First-principles data

Formula; Symmetry; Method; Valley splitting energy at the top of the valence band with the r2SCAN meta-GGA [meV]
ordered Hg0.25Zn0.75Te; P-43m, No. 215; r2SCAN with spin-orbit coupling; 0.000